Computed values

When rock-salt zinc(II) oxide is calculated with rigid-ion Morse (force field), the energy relative to zinc blende is -77.67 meV/atom. When wurtzite aluminium arsenide is calculated with GGA-PBEsol, the energy relative to zinc blende is 4.92 meV/atom.